First-principles data

At the DFT-r2SCAN level, a (100) slab of Sc3SiN [P4/mbm] (6.0 Å thin film) shows a work function φ of 2.68 eV.

At the DFT-HSE06 level, a (110) slab of Rh-Ni compound RhNi4 [I4/m] (11.9 Å thin film) (remark: doubtful: the cells may be in different spin or electronic states, so their differences needn't come from the stated change) shows a work function φ of 4.11 eV.

At the DFT-PBEsol level, the (10-10) surface of CoAl6Ge2 [P-62m] (5.7 Å film) (remark: doubtful) shows a work function φ of 4.37 eV.

According to r²SCAN+SOC, the (0001) surface of Ta5Mo2 [R-3m] (19.5 Å film) has a work function φ of 3.63 eV.

At the DFT-HSE06 level, a (11-20) slab of Pd-Au-In-Sn compound Pd3Au2In2Sn [R3m] (6.6 Å thin film) shows a work function φ of 4.52 eV.

At the r²SCAN+D3(BJ) level, a (0001) slab of Li2ZnSi (lithium zinc silicide) [P63/mmc] (8.1 Å thin film) shows a work function φ of 2.22 eV.

According to DFT-r2SCAN, the (010) surface of NiSnSb [Pmn21] (10.9 Å film) has a work function φ of 4.50 eV.

At the DFT-PBEsol level, a (11-20) slab of Hf-Pd-Ni-Al compound Hf2PdNi3Al2 [P3m1] (6.1 Å thin film) shows a work function φ of 4.49 eV.

At the DFT-r2SCAN level, the (100) surface of SrMnGe [P4/nmm] (9.9 Å film) shows a work function φ of 3.00 eV.

According to DFT-PBEsol, the (010) surface of TaNbMo2 [Cmm2] (6.9 Å film) has a work function φ of 4.75 eV.

At the DFT-r2SCAN level, a (110) slab of IrCoGe2 (iridium cobalt germanide) [P4/mmm] (8.2 Å thin film) (remark: doubtful) shows a work function φ of 4.82 eV.

At the HSE12s level, a (11-20) slab of Co-Cu-Sn compound CoCuSn2 [P-6m2] (6.0 Å thin film) (remark: doubtful) shows a work function φ of 4.31 eV.